First-principles data

With r2SCAN+D4, we obtain for As₄SiS₈ [F4̄3m, no. 216] (under 2 GPa) a minimum optical phonon frequency ω_min at the Γ point (imaginary modes negative) of 54.56 cm⁻¹, an average electronic part of the relative permittivity of 10.46, a mean long-wavelength refractive index of 3.233 and a refractive index difference ne − no of 0.000. Calculations on ordered In₀.₂₅Ga₀.₇₅Sb [Amm2, no. 38] with PET-OMAD-S+D3(BJ) (machine-learned potential) yield a minimum optical phonon frequency ω_min at the Γ point (imaginary modes negative) of 26.60 cm⁻¹, an average lattice thermal conductivity at room temperature of 10.20 W m⁻¹ K⁻¹ and an average lattice thermal conductivity of the isotopically pure crystal at room temperature of 10.30 W m⁻¹ K⁻¹. With r2SCAN, we obtain for Sc6TaSbO2 [Fm-3m] (on the lattice of Sc6TaNbO2) a minimum optical phonon frequency ω_min at the Γ point (imaginary modes negative) of 72.95 cm⁻¹. Calculations on CaCuZn [Imma] with PBEsol yield a minimum optical phonon frequency ω_min at the Γ point (imaginary modes negative) of 102.4 cm⁻¹, an e-ph coupling constant of 0.425 and an electron mean free path at room temperature of 7.304 nm. Calculations on CaMgAsCl [R3̄m, no. 166] with PET-OMAD-S+D3(BJ) (machine-learned potential) yield a minimum optical phonon frequency ω_min at the Γ point (imaginary modes negative) of 82.51 cm⁻¹. Calculations on MgPtAs [F-43m] with r2SCAN yield a minimum optical phonon frequency ω_min at the Γ point (imaginary modes negative) of 109.3 cm⁻¹, an e-ph coupling constant of 0.856 and an electron mean free path at room temperature of 4.298 nm. With HSE06, we obtain for Sc₃Ru₂Cd [P4/mmm, no. 123] a minimum optical phonon frequency ω_min at the Γ point (imaginary modes negative) of 81.30 cm⁻¹. With PET-OMAD-S (machine-learned potential), we obtain for GaAl₂P₃ [Immm, no. 71] a minimum optical phonon frequency ω_min at the Γ point (imaginary modes negative) of 93.64 cm⁻¹. With r2SCAN+rVV10, we obtain for CdAu₂F₈ [C2/m, no. 12] a minimum optical phonon frequency ω_min at the Γ point (imaginary modes negative) of -32.25 cm⁻¹. Calculations on CsCaAs [P4/nmm, no. 129] with r2SCAN yield a minimum optical phonon frequency ω_min at the Γ point (imaginary modes negative) of 46.22 cm⁻¹, an average lattice thermal conductivity at room temperature of 1.587 W m⁻¹ K⁻¹, a lattice contribution to the thermal conductivity normal to the c axis at room temperature of 2.026 W m⁻¹ K⁻¹, a κph ∥ c at room temperature of 0.710 W m⁻¹ K⁻¹ and an average lattice thermal conductivity of the isotopically pure crystal at room temperature of 1.607 W m⁻¹ K⁻¹. Calculations on W₂Mo₂Si₇Ge [I4mm, no. 107] (under 4.5 GPa) with PBEsol yield a minimum optical phonon frequency ω_min at the Γ point (imaginary modes negative) of 156.0 cm⁻¹. With PBEsol, we obtain for Rb₂NaP [P6₃/mmc, no. 194] (+1.5% equibiaxial strain in (0001), other strain components zero) a minimum optical phonon frequency ω_min at the Γ point (imaginary modes negative) of 52.60 cm⁻¹.